Calculated properties

Formula, Symmetry, System, Method, net μ_spin per cell [μ_B], Largest on-site spin moment [μ_B]
BaCuO₆I, "P312, #149", "S-on-O substitution (S_O), dopant: S, 4.17%", DFT (PBEsol), 8, 0.907
Sr₂SnO₄ (strontium orthostannate), "P4₂/ncm, #138", "Re-on-Sr substitution (Re_Sr), 1 out of 8", MGGAC, 3.007, 2.368
L12 Pd₃Sn, "Pm3̄m, #221", "Cr-on-Sn substitution (Cr_Sn), 1 out of 8", MS1, 3.924, 3.347
Cr₃AgO₈, "P1̄, #2", "Mo-on-Cr substitution (Mo_Cr) (6-fold site), 1 out of 9", mBEEF, 9, 2.829